Computed values

r2SCAN run on tetragonal SrScIn (P4/nmm) finished: ε″ (interband, 0.5 eV) = 19, ε″ (interband, 0.75 eV) = 23, ε″ (interband, 1 eV) = 31, ε″ (interband, 1.25 eV) = 19, ε″ (interband, 1.5 eV) = 18, ε″ (interband, 2 eV) = 15
r2SCAN run on cubic Gd3InN (Pm-3m) finished: ε″ (interband, 0.5 eV) = 4.8, ε″ (interband, 0.75 eV) = 8.4, ε″ (interband, 1 eV) = 12, ε″ (interband, 1.25 eV) = 16, ε″ (interband, 1.5 eV) = 16, ε″ (interband, 2 eV) = 22
r2SCAN+rVV10 run on rhombohedral FrIrCl6 (R-3m) finished: ε″ (interband, 3 eV) = 0.44, ε″ (interband, 5 eV) = 0.57
r2SCAN+rVV10 run on LiC12 (P6/mmm) finished: ε″ (interband, 0.5 eV) = 3.1, ε″ (interband, 0.75 eV) = 0.97, ε″ (interband, 1 eV) = 0.66, ε″ (interband, 1.25 eV) = 1.0, ε″ (interband, 1.5 eV) = 1.5, ε″ (interband, 2 eV) = 1.8
r2SCAN run on cubic Li2RhGa (F-43m) finished: ε″ (interband, 3 eV) = 7.2, ε″ (interband, 5 eV) = 2.6
r2SCAN run on tetragonal MgZrZn (I4mm) finished: ε″ (interband, 0.5 eV) = 48, ε″ (interband, 0.75 eV) = 40, ε″ (interband, 1 eV) = 35, ε″ (interband, 1.25 eV) = 31, ε″ (interband, 1.5 eV) = 27, ε″ (interband, 2 eV) = 17
r2SCAN run on TiNb4Mo3 (Pmmm) finished: ε″ (interband, 0.5 eV) = 119, ε″ (interband, 0.75 eV) = 73, ε″ (interband, 1 eV) = 49, ε″ (interband, 1.25 eV) = 32, ε″ (interband, 1.5 eV) = 26, ε″ (interband, 2 eV) = 24
r2SCAN run on Ag8Se (I4/mmm) finished: ε″ (interband, 0.5 eV) = 69, ε″ (interband, 0.75 eV) = 50, ε″ (interband, 1 eV) = 40, ε″ (interband, 1.25 eV) = 32, ε″ (interband, 1.5 eV) = 23, ε″ (interband, 2 eV) = 17